First-principles data

ReMoV2S8, sheet, +4.5% uniaxial strain in its plane, at right angles to a shortest lattice vector
functional: PBE
work function: 5.8 eV

GeSc2Se2Te2, sheet
functional: rev-vdW-DF2
remark: doubtful
work function: 5.3 eV